Computed values

Task: estimate the RPBE on r²SCAN+rVV10 geometries result for a shorted metal-ferroelectric-metal structure of Pca2_1 Hf0.5Zr0.5O2(001) with O-terminated IrO2(100) as top and bottom electrodes (8 cation planes thick, ordered alloy, rutile IrO2 strained to fit the film, abrupt single-domain model, polarization counted from cubic fluorite, with 1/2 O added and 1/2 H added for each outermost cation at its top interface) (remark: not checked against measurements; sensitive to spin).
Answer: polarisation-induced change in mean electron barrier Δφn (both interfaces, up state minus down state) 0.88 eV

Task: estimate the RPBE on r²SCAN+rVV10 geometries result for a shorted capacitor of wurtzite AlN (0001) on Pt(111) and under Ti-ended TiN(111) (8 cation planes thick, fcc Pt and rock-salt TiN strained to fit the film, abrupt single-domain model) (remark: not checked against measurements; an electrode reconstructed).
Answer: polarisation-induced change in mean electron barrier Δφn (both interfaces, up state minus down state) 0.17 eV and energy per unit area for upward polarization relative to downward 3.13 J/m^2

Q: What does RPBE on r²SCAN+rVV10 geometries give for a wurtzite Al0.67Sc0.33N(0001) film sandwiched between two Mo(110) electrodes under short-circuit boundary conditions (8 cation planes thick, ordered alloy with zigzag chains of the rarer cation, bcc Mo strained to fit the film, abrupt single-domain model, with 1/3 N removed and 1/3 O added for each outermost cation at its top interface) (remark: not checked against measurements)?
A: The polarisation-induced change in mean electron barrier Δφn (both interfaces, up state minus down state) is -0.29 eV and the energy per unit area for upward polarization relative to downward is -0.19 J/m^2.

Q: What does RPBE on r²SCAN+rVV10 geometries give for a shorted thin-film capacitor of wurtzite-structured Al0.67Sc0.33N(0001) with Ti-terminated TiN(111) as top and bottom electrodes (8 cation planes thick, ordered alloy with zigzag chains of the rarer cation, rock-salt TiN strained to fit the film, single domain, with Al in place of the metal of the electrode's first plane at its top interface) (remark: not checked against measurements; the electrode is strained by up to 5.6%; an interface reacted)?
A: The polarisation-induced change in mean electron barrier Δφn (both interfaces, up state minus down state) is 0.00 eV and the energy per unit area for upward polarization relative to downward is -1.26 J/m^2.

Task: estimate the r²SCAN+rVV10 result for a metal-ferroelectric-metal stack of (111)-oriented Pca2_1 Hf0.5Zr0.5O2 and Ir(111) electrodes at zero bias (6 cation planes thick, ordered alloy, fcc Ir strained to fit the film, abrupt single-domain model, polarization counted from cubic fluorite, with 1/2 O removed for each outermost cation at its top interface) (remark: not checked against measurements).
Answer: polarisation-induced change in mean electron barrier Δφn (both interfaces, up state minus down state) -0.11 eV, energy per unit area for upward polarization relative to downward 0.03 J/m^2 and voltage on the top electrode that equalizes the depths of the two ferroelectric wells, to first order -0.05 V

Task: estimate the LDA on r²SCAN+rVV10 geometries result for a tetragonal PbZr0.5Ti0.5O3(001) thin film (space group P4mm) with rhodium (001) top and bottom electrodes shorted together (16 cation planes thick, ending in (Zr,Ti)O2 below and PbO above, ordered alloy, fcc Rh strained to fit the film, single domain) (remark: not checked against measurements; the electrode is strained by up to 6.0%; an interface reacted).
Answer: polarisation-induced change in mean electron barrier Δφn (both interfaces, up state minus down state) 0.33 eV and energy per unit area for upward polarization relative to downward -0.62 J/m^2

Task: estimate the PBEsol on r²SCAN+rVV10 geometries result for a shorted metal-ferroelectric-metal structure of Pca2_1 HfO2(001) with Ti-terminated TiN(111) as top and bottom electrodes (8 cation planes thick, rock-salt TiN strained to fit the film, abrupt single-domain model, polarization counted from cubic fluorite, with 1/2 O removed and 1/2 F added for each outermost cation at its top interface) (remark: not checked against measurements).
Answer: polarisation-induced change in mean electron barrier Δφn (both interfaces, up state minus down state) -0.25 eV and energy per unit area for upward polarization relative to downward -0.20 J/m^2